Calculated properties

Formula & Symmetry & System & Theory & Result \\
\hline
BaCaZr2O6 & P4/mmm & - & PET-OMat-S+D3(BJ) (machine-learned potential) & stiffness matrix element C44 54.87 GPa \\
potassium tetrafluoroaluminate (KAlF$_{4}$) & I$\bar{4}$m2 & - & PBE & D$_{calc}$ 2.343 g/cc; average distance from each atom to its closest neighbor 1.892 angstrom; length of lattice vector a 7.315 angstrom; c 3.764 angstrom; average Al-site bond length (4 nearest neighbors) 1.705 angstrom \\
Zr3Ag4Ge2 & P-62m & -3% biaxial strain in the (0001) plane & PET-OMat-S (machine-learned potential) & mean atomic volume 18.5 Å^3/atom \\
Sc2InGaN4 & P21/m & -2.4% biaxial strain in the (001) plane & PBEsol & length of lattice vector a 5.319 angstrom; b 3.077 angstrom; c 10.58 angstrom; D$_{calc}$ 6.412 g/cc; average distance from each atom to its closest neighbor 2.167 angstrom; smallest first-neighbour distance of indium 2.247 angstrom \\